Calculated properties

ReMoVSe$_5$Te (Cm, No. 8); OFR2 (remark: doubtful: it includes the strain energy of another functional's geometry); mixing energy relative to Mo$_2$VSe$_5$Te and Re$_2$VSe$_5$Te in the Cm structure: -38.89 meV per atom